Simulation summary

Q: What does r²SCAN give for the Lomer edge dislocation in BP in F-43m (Burgers vector 1/2⟨110⟩, line along ⟨110⟩, glide plane (001), core structure: 5/7 ring, dipole array with cores 15 Å apart) (remark: not checked against measurements; the crystal between the cell's cores is strongly sheared)?
A: The lower end of the bond-angle range at the P core is 95 °, the θ$_{max}$ at the P core is 126 °, the (ΔV/V$_{bulk}$)_min of the atomic Voronoi cells at the P core is -12.1 % and the maximum change in atomic Voronoi volume relative to bulk at the P core is 26.9 %.

Task: estimate the r²SCAN result for the 90° basal-plane Shockley partial in AlN (aluminum nitride) in P6$_{3}$mc (Burgers vector 1/3⟨1-100⟩, line along ⟨11-20⟩, glide plane (0001), lowest core structure found, dipole array with cores 14 Å apart) (remark: not checked against measurements).
Answer: lower end of the bond-angle range at the N core 97 °, θ$_{max}$ at the N core 129 °, (ΔV/V$_{bulk}$)_min of the atomic Voronoi cells at the N core -6.3 % and maximum change in atomic Voronoi volume relative to bulk at the N core 12.3 %

Task: estimate the r²SCAN result for the full 60° dislocation in GaSb (gallium antimonide) in F-43m (Burgers vector 1/2⟨110⟩, line along ⟨110⟩, glide plane (111), core structure: glide set, with a 5/7 ring and a single period, dipole array with cores 21 Å apart) (remark: not checked against measurements).
Answer: lower end of the bond-angle range at the Ga core 92 °, θ$_{max}$ at the Ga core 143 °, (ΔV/V$_{bulk}$)_min of the atomic Voronoi cells at the Ga core -6.8 % and maximum change in atomic Voronoi volume relative to bulk at the Ga core 13.5 %

Q: What does r²SCAN give for the 30° Shockley partial in BAs in F-43m (Burgers vector 1/6⟨112⟩, line along ⟨110⟩, glide plane (111), core structure: glide set, with its core atoms paired along the line, dipole array with cores 16 Å apart) (remark: not checked against measurements)?
A: The lower end of the bond-angle range at the B core is 87 °, the θ$_{max}$ at the B core is 130 °, the (ΔV/V$_{bulk}$)_min of the atomic Voronoi cells at the B core is -8.0 % and the maximum change in atomic Voronoi volume relative to bulk at the B core is 12.6 %.